Calculated properties

## In3Al3As5Sb (P3m1)
LAK results
remark: doubtful: it includes the strain energy of another functional's geometry
formation energy from the elements: -0.40 eV per atom

## AlAuGe2V4 (P-6m2, no. 187)
OFR2 results
formation energy from the elements: 0.01 eV per atom

## Ag2S3Ti (Cmc21, no. 36)
PET-OMat-S (machine-learned potential) results
V/N: 23.0 Å3/atom

## As2Mg6Mn (P-62m, no. 189), +1.5% uniaxial strain along [0001]
PBEsol results
a-axis lattice constant: 7.132 Å
lattice parameter c: 4.045 Å
density ρ: 3.268 g/cm³
mean nearest-neighbour (NN) spacing: 2.763 Å
min. As–1NN distance: 2.700 Å
maximum first-shell bond length around arsenic: 2.966 Å

## AgBiF4 (Pmn21)
PET-MAD-S 1.6 (machine-learned potential) results
lowest zone-centre optic mode frequency (negative when imaginary): 28.35 cm^-1

## NiPt2RuSi4 (Pm, no. 6)
PBEsol results
formation energy from the elements: -0.71 eV per atom

## ordered LaCoSi0.5Ge0.5P (P21/m, no. 11), spins ferromagnetic
r2SCAN results
density of states N(E) averaged over approximately EF ± 0.4 eV: 0.464 states/eV per atom
spin polarization near EF: 13.13 %
largest on-site spin moment: 0.841 Bohr magnetons

## HPRb (P1, no. 1)
PBEsol results
lowest zone-centre optic mode frequency (negative when imaginary): 64.55 cm^-1

## CsCl-type OSr, at 15 GPa
LDA results
effective mass of electrons: 0.44 m_0
measured: OSr (Fm-3m) at ambient pressure: electron mass 0.77 m_e (polaron, Hall mobility)

## Sr2MgSe3 (P-3m1), on the lattice of Sr2MgS3
DD-PBE0 results
calculated lowest direct bandgap: 3.785 eV

## Lu4ScCd5 (P4/mmm)
PBEsol results
density of states N(E) averaged over approximately EF ± 0.2 eV: 0.837 states/eV per atom

## B2 PdTi (Pm-3m, no. 221), at 2.5 GPa
HSE06 results
calculated E_gap: 0.00 eV

## Co2Fe5Ni (R3m, no. 160), +1.2% biaxial strain in the (0001) plane
r2SCAN results
V/N: 11.7 Å3/atom

## GeSe (P63/mmc), -2.4% biaxial strain in the (10-10) plane
LDA results
calculated E_gap: 0.00 eV
measured: unstrained GeSe (orthorhombic, Pnma): band gap 1.16 eV

## Ga3InNSb3 (P3m1, no. 156)
SevenNet-0 (machine-learned potential) results
remark: without LO-TO splitting
highest optical phonon frequency at Γ: 535 cm^-1

## PdRh4Sc5 (P4/mmm, no. 123)
MACE-MPA-0 (machine-learned potential) results
formation energy from the elements: -1.00 eV per atom

## CuF6V (R-3, no. 148)
r2SCAN results
V/N: 11.8 Å3/atom

## ordered SnS0.2Te0.8 (Imm2, no. 44), +3% biaxial strain in the (100) plane
N12 results
V/N: 32.3 Å3/atom

## ordered Cd0.6Mg0.4Se (Imm2, no. 44)
PBEsol results
formation energy from the elements: -0.82 eV per atom

## AgBa4CuO8Sb2 (I4/mmm, no. 139)
BLYP results
density of states N(E) averaged over approximately EF ± 0.4 eV: 0.335 states/eV per atom

## Cd2Pb5Se2Te5 (R3m, no. 160)
MACE-MPA-0 (machine-learned potential) results
remark: without LO-TO splitting
highest optical phonon frequency at Γ: 157 cm^-1

## ordered ZrS1.25Se0.5Te0.25 (P3m1, no. 156)
LDA results
remark: doubtful: it includes the strain energy of another functional's geometry
formation energy from the elements: -1.41 eV per atom

## B2Ta (P6/mmm, no. 191), on the lattice of CrB2
r2SCAN+rVV10 results
Debye characteristic temperature from elastic data: 815.7 K

## V6MnCo (Cmmm)
r2SCAN+rVV10 results
V/N: 12.1 Å3/atom